Calculations on the reaction N-H* + HfCl4 → N-HfCl3* + HCl at a full inhibitor layer of CF3COOH (bound by CF3COOH + NH2* → C2O2F3* + NH3; 3.4 per nm²), less one molecule per cell, on amorphous Si$_{3}$N$_{4}$ with 4.3×10¹⁴ cm⁻² NH$_{2}$ and 4.3×10¹⁴ cm⁻² NH (in-plane cell area 1.16 nm², pressure of the gas 10 Pa) with transition-state theory on HSE06-D3(BJ)//r2SCAN+rVV10 (remark: not checked against measurements; its edge-sharing tetrahedra may be unusually reactive; one patch of a glass that a learned potential made; the slab has a lower form; with estimated vibrations) yield an Arrhenius activation energy E$_{a}$ with the adsorbed state as initial state, T = 250 °C of 0.95 eV, a log10 of the rate constant from the adsorbed state in s⁻¹ at 250 °C of 4.0, a lg(k$_{rev}$/s⁻¹), T = 250 °C of 10.7 and a log10 of the fraction of impinging molecules that react at 250 °C of -3.8.
With transition-state theory on ωB97M-V//r2SCAN+rVV10, we obtain for the reaction O-H* + HfCpCl3 → O-Hf(C5H5)Cl2* + HCl (HfCpCl3 = trichloro(cyclopentadienyl)hafnium) at a full inhibitor layer of bis(dimethylamino)dimethylsilane (bound by SiMe2(NMe2)2 + H* → SiC4H12N* + C2H7N; 2.1 per nm²), less one molecule per cell, on OH-terminated amorphous SiO$_{2}$ (4.1 OH nm⁻²) (in-plane cell area 1.45 nm², pressure of the gas 10 Pa) (remark: not checked against measurements; one patch of a glass that a learned potential made; the reference layer relaxed to a lower form; the slab has a lower form; with estimated vibrations) an Arrhenius activation energy E$_{a}$ with the adsorbed state as initial state, T = 250 °C of 0.55 eV, a log10 of the rate constant from the adsorbed state in s⁻¹ at 250 °C of 7.3, a lg(k$_{rev}$/s⁻¹), T = 250 °C of 8.2, an Arrhenius activation energy of the gaseous product's desorption step, 250 °C of 0.22 eV, a decadic logarithm of the rate constant for release of the gaseous product from the surface in s⁻¹ at 250 °C of 12.4 and a log10 of the fraction of impinging molecules that react at 250 °C of -3.8.
Calculations on the reaction Ru(tmm)(CO)3 → C7H5O3Ru* + H* (by C-H scission; Ru(tmm)(CO)3 = tricarbonyl(trimethylenemethane)ruthenium) at a full inhibitor layer of aniline (bound by aniline → C6H6N* + ½ H2; 2.0 per nm²), less one molecule per cell, on bare W(110) (1.48 nm² cell, gas at 10 Pa) with transition-state theory on optB88-vdW//r2SCAN+rVV10 (remark: not checked against measurements; with estimated vibrations) yield an Arrhenius activation energy E$_{a}$ with the adsorbed state as initial state, T = 250 °C of 0.39 eV, a log10 of the rate constant from the adsorbed state in s⁻¹ at 250 °C of 9.3, a lg(k$_{rev}$/s⁻¹), T = 250 °C of 4.0 and a log10 of the fraction of impinging molecules that react at 250 °C of 0.0.
With transition-state theory on optB88-vdW//r2SCAN+rVV10, we obtain for the reaction [C2H3O2]* + HfCp2Cl2 → Cl* + [C2H3O2]Hf(C5H5)2Cl* (HfCp2Cl2 = dichlorobis(cyclopentadienyl)hafnium) at a full inhibitor layer of acetic acid (bound by AcOH → C2H3O2* + ½ H2; 7.6 per nm²) on clean ruthenium (0001) surface (in-plane cell area 1.57 nm², pressure of the gas 10 Pa) (remark: not checked against measurements; from a constrained structure, not a true saddle; with estimated vibrations) an Arrhenius activation energy E$_{a}$ with the adsorbed state as initial state, T = 250 °C of 3.90 eV, a log10 of the rate constant from the adsorbed state in s⁻¹ at 250 °C of -25.9 and a log10 of the fraction of impinging molecules that react at 250 °C of -38.9.